Calculated properties

* monoclinic IrCoSi2 (#4), +0.5% equibiaxial strain in (001): DFT (PBEsol) first-shell Co bond distance (max.) 2.882 angstrom, (001) out-of-plane strain -0.605 %
* orthorhombic SnSiO3 (#38): mBJ electron effective mass m* 0.46 m0
* tetragonal YNi2B2C (#139), -2% equibiaxial strain in (001): vdW-DF-cx density of states N(E) averaged over approximately E_F ± 0.2 eV 0.484 states/eV per atom, E_strained − E_unstrained 8.874 meV/atom, avg. in-plane stress (+ = tension) -6.944 GPa
* In8N7As (Fmm2): DFT (PBEsol) V/N 16.7 Å³ per atom
* orthorhombic TaNbP2 (#44), +2.4% equibiaxial strain in (010): SevenNet-0 (machine-learned potential) V/N 16.5 Å³ per atom
* BaCaZr2O6 (Imm2), -2.25% uniaxial strain along [100]: DFT (PBEsol) calculated energy gap 3.59 eV
* HfZrO4 (P-4m2), +3.6% uniaxial strain along [001], other dimensions held: HSE06@PBE calculated min. direct gap 6.455 eV
* trigonal Pb3P2As4Cl4 (#156): DFT-LDA (remark: doubtful) density of states N(E) averaged over approximately E_F ± 0.4 eV 0.229 states/eV per atom
* trigonal Zn2SSe (#156): DFT (PBE) lowest Γ-point phonon frequency excluding acoustic modes (imaginary reported as negative) 59.33 cm⁻¹, average electronic part of the relative permittivity 6.485, polarization-averaged long-wavelength refractive index 2.547
* monoclinic In2Al5 (#12), (100) plane strained biaxially by +1%, remaining dimensions unchanged: PET-OMAD-S (machine-learned potential) E_strained − E_unstrained 1.301 meV/atom, avg. in-plane stress (+ = tension) 1.065 GPa
* ZrPtS4 (P2/m): PBE+D3(BJ) minimum first-shell distance around S 2.423 angstrom, first-shell S bond distance (max.) 2.553 angstrom
* tetragonal HfZr3Se8 (#115): r2SCAN meta-GGA (remark: doubtful: it includes the strain energy of another functional's geometry) enthalpy of formation -1.24 eV/atom
* monoclinic Cs4Rb2V2O7 (#14): r2SCAN meta-GGA net spin moment 0.00 μ_B/atom
* AlNbO4 (P-4m2), at 5 GPa: DFT (PBE) (remark: doubtful) electron effective mass m* 0.72 m0
* A7 Sb, -1% equibiaxial strain in (0001): PET-MAD-S 1.6 (machine-learned potential) E_strained − E_unstrained 1.287 meV/atom, avg. in-plane stress (+ = tension) -0.626 GPa
* TiZrS4 (P-3m1), -1.2% biaxial strain in the (0001) plane: CHGNet 0.3.0+D3(BJ) (machine-learned potential) V/N 20.2 Å³ per atom
* rhombohedral InSbSe3 (#160), +1.5% equibiaxial strain in (0001): DFT-LDA electron effective mass m* 0.33 m0
* hexagonal VTaSe4 (#187), -1.6% equibiaxial strain in (0001): r2SCAN meta-GGA density of states N(E) averaged over approximately E_F ± 0.2 eV 0.443 states/eV per atom, spin polarization near the Fermi level 2.25 %, largest local spin magnetic moment μ_spin 1.097 μ_B
* rhombohedral Al4AsSb3 (#160): SevenNet-0 (machine-learned potential) lowest Γ-point phonon frequency excluding acoustic modes (imaginary reported as negative) 42.90 cm⁻¹
* rhombohedral MgSiO3 (#155): PBE+D3(BJ) calculated energy gap 4.86 eV [experiment: MgSiO3 (enstatite, Pbca): band gap = 8.8 eV (300 K, normal-incidence specular reflectance)]
* BN, nanosheet, under an in-plane biaxial strain of +2%: DFT (PBEsol) lowest Γ-point phonon frequency excluding acoustic modes (imaginary reported as negative) 807.3 cm⁻¹
* tetragonal RbK2MnF5 (#127): PBE+U largest local spin magnetic moment μ_spin 4.610 μ_B
* monoclinic Hf3PtSi4 (#6): MACE-MPA-0 (machine-learned potential) polycrystalline shear modulus in the Voigt-Reuss-Hill approximation 26.67 GPa, isotropic Young's modulus in the Voigt–Reuss–Hill (VRH) scheme 74.53 GPa
* orthorhombic Na2KSe3 (#38), in the Na2KS3 lattice: DFT (PBE) (remark: doubtful) density of states N(E) averaged over approximately E_F ± 0.4 eV 0.210 states/eV per atom